With hybrid DFT (HSE06), we obtain for MgCa3O4 (space group No. 47) a calculated bandgap energy of 5.6 eV.